Computed values

first intermediate in the aqueous cleavage of the B-N bond of B(NH2)2-NHB(NH2)2 (a cluster model of boron nitride) by F⁻, 3 further explicit waters, etchant at 1 mol/L, associative path; at this point: adduct / B3LYP-D4/C-PCM / length of the B–N bond to the leaving group 1.521 Å / boron–fluorine distance in the new bond 1.510 Å / angle θ between the newly formed bond and the bond to the leaving group (LG) 108 deg